Ti$_4$C$_2$GeSn in P$\bar{6}$m2 was studied in optB86b-vdW, where its average DOS within approximately ±0.4 eV of the Fermi level equals 0.457 states/eV per atom. the Sr$_2$Sb$_2$Te (100) surface in I4/mmm (8.6 Å film) was studied in r²SCAN, where its electron affinity χ equals 3.78 eV. Within r2SCAN+rVV10, a 2D form of NbSeSI$_2$ in P$\bar{1}$ (1 layer) is found to have an electron affinity χ of 3.78 eV. Within r²SCAN, Mn at the Ru position in Al$_3$Ru$_4$Ti in I4/mmm (1 in 16) (remark: doubtful) is found to have a substitution energy E$_{sub}$ of 0.35 eV. Cl substituting for S (site 1 of 2) in ZrS2 in P63mc (1 in 16) was studied in r2SCAN+D3(BJ) (remark: doubtful: the moment doesn't fit the electron count, so bands are partly filled on this k-mesh), where its net spin magnetisation per cell equals 0.652 μB and its largest local spin magnetic moment μ$_{spin}$ equals 0.107 μB. Na$_3$KOBr$_2$ in Immm was studied in HSE06@PBE, where its calculated band gap equals 2.91 eV. Within r2SCAN+D3(BJ)-ATM, As at the O position in AlBaBO$_3$F$_2$ in P$\bar{6}$2c (1 in 18) is found to have a net spin magnetisation per cell of 1 μB and a largest local spin magnetic moment μ$_{spin}$ of 0.259 μB. Nd at the La position in Sn$_2$La$_2$O$_7$ in Fd$\bar{3}$m (1 in 8) was studied in PBEsol, where its a equals 10.68 Å, its ⟨d⟩ from the doped site to its 8 NNs equals 2.500 Å and its lattice volume change on a per-atom basis equals -0.513 %.